Simulation summary

Task: estimate the MS1 result for monoclinic AuAgLa₂Si₂ (C2/m).
Answer: N(E) within ~0.4 eV of E_F 0.479 states/eV per atom

Task: estimate the r²SCAN+SOC result for a cadmium-for-calcium substitution in trigonal Pd₆Ca₂As₃ (P31m) (1 in 6).
Answer: N(E) within ~0.4 eV of E_F 0.322 states/eV per atom

Q: What does DFT-PBEsol give for a lutetium-for-manganese substitution in L21 Fe₂MnSi (1 in 8)?
A: The N(E) within ~0.4 eV of E_F is 0.732 states/eV per atom, the DOS spin polarization near E_F is 74.53 %, the net spin magnetisation per cell is 20 μB and the largest on-site spin moment is 2.482 μB.

Task: estimate the r²SCAN+D3(BJ)-ATM result for neutral antisite copper on the selenium sublattice (next to 2 Cu and 2 Pd) in orthorhombic Cu₂PdSe₄ (Imma) (28-atom cell).
Answer: N(E) within ~0.4 eV of E_F 0.584 states/eV per atom

Task: estimate the TASK result for neutral hydrogen in an interstitial position in rhombohedral RhSrF₆ (R3̄m) (24-atom cell).
Answer: N(E) within ~0.4 eV of E_F 0.472 states/eV per atom, DOS spin polarization near E_F -63.02 %, net spin magnetisation per cell 2 μB and largest on-site spin moment 0.701 μB

Q: What does DFT (r2SCAN) give for neutral hydrogen in an interstitial position in hexagonal NbZrN₂ (P6₃mc) (32-atom cell)?
A: The N(E) within ~0.4 eV of E_F is 0.335 states/eV per atom.

Q: What does DFT (r2SCAN) give for HfNb2B4 (Immm)?
A: The N(E) within ~0.4 eV of E_F is 0.168 states/eV per atom.

Task: estimate the N12 result for an aluminum-for-germanium substitution in Heusler Co₂FeGe (Fm3̄m) (1 in 8).
Answer: N(E) within ~0.4 eV of E_F 1.220 states/eV per atom, DOS spin polarization near E_F -67.72 %, net spin magnetisation per cell 40.87 μB and largest on-site spin moment 2.643 μB

Q: What does DFT (r2SCAN) give for neutral antisite platinum on the ruthenium sublattice in tetragonal Pt₆RhRu (P4/mmm) (32-atom cell)?
A: The N(E) within ~0.4 eV of E_F is 1.447 states/eV per atom.

Q: What does r²SCAN-L give for Zr5Ge4 (P63/mcm)?
A: The N(E) within ~0.4 eV of E_F is 0.521 states/eV per atom.

Task: estimate the vdW-DF-cx result for tetragonal HfCo₂Si₂ (I4/mmm).
Answer: N(E) within ~0.4 eV of E_F 0.561 states/eV per atom

Task: estimate the hybrid DFT (HSE06) result for monoclinic Sn₅Pd₂Mg₄ (P2/m).
Answer: N(E) within ~0.4 eV of E_F 0.325 states/eV per atom

Q: What does HSE12 give for a gallium-for-silicon substitution in tetragonal Zn₂Rh₄HfSi (P4/mmm) (1 in 4)?
A: The N(E) within ~0.4 eV of E_F is 0.149 states/eV per atom.

Q: What does DFT (r2SCAN) give for Si substituting for As in In3AlAsSb3 (P3m1) (1 in 4)?
A: The N(E) within ~0.4 eV of E_F is 0.156 states/eV per atom.

Task: estimate the DFT (r2SCAN) result for tetragonal AlAu₃Pd₄ (I4/mmm).
Answer: N(E) within ~0.4 eV of E_F 0.284 states/eV per atom

Task: estimate the DFT (r2SCAN) result for monoclinic MoTiHfSi₆ (P2).
Answer: N(E) within ~0.4 eV of E_F 0.269 states/eV per atom

Q: What does optB86b-vdW give for MgZnRhO4 (Imma)?
A: The N(E) within ~0.4 eV of E_F is 0.552 states/eV per atom, the DOS spin polarization near E_F is -24.92 % and the largest on-site spin moment is 0.429 μB.

Q: What does DFT-PBEsol give for orthorhombic PtPdLa₂PAsO₂ (Pmm2)?
A: The N(E) within ~0.4 eV of E_F is 0.414 states/eV per atom and the alloy formation enthalpy from the P4mm parent compounds La₂Pd₂PAsO₂ and La₂Pt₂PAsO₂ is -9.329 meV per atom.

Task: estimate the DFT (LDA) result for tetragonal Ga₂Pd₇Sc (I4/mmm).
Answer: N(E) within ~0.4 eV of E_F 0.268 states/eV per atom

Q: What does DFT (r2SCAN) give for In substituting for Ge in SnCoGe (F-43m) (1 in 8)?
A: The N(E) within ~0.4 eV of E_F is 0.589 states/eV per atom.

Task: estimate the HSE03 result for neutral oxygen in an interstitial position in monoclinic Ga₆N₅As (Cm) (24-atom cell).
Answer: N(E) within ~0.4 eV of E_F 0.019 states/eV per atom

Q: What does r²SCAN-L give for a copper-for-gold substitution in hexagonal Al₂Ag₃Au₃ (P6̄2m) (1 in 9)?
A: The N(E) within ~0.4 eV of E_F is 0.215 states/eV per atom.

Q: What does SOGGA11 give for a silicon-for-gallium substitution (site 5 of 5) in trigonal AlGa₅N₃As₃ (P3m1) (1 in 15)?
A: The N(E) within ~0.4 eV of E_F is 0.157 states/eV per atom.

Q: What does rev-vdW-DF2 give for Ca3PdZn8 (C2/m)?
A: The N(E) within ~0.4 eV of E_F is 0.425 states/eV per atom.